* monoclinic Ta2Ti4CN2 (space group C2, no. 5): BEEF-vdW (remark: doubtful: it includes the strain energy of another functional's geometry) formation energy per atom -0.94 eV per atom
* orthorhombic ordered Rb0.75K0.25I (space group Cmmm, no. 65): PBEsol formation energy per atom -1.64 eV per atom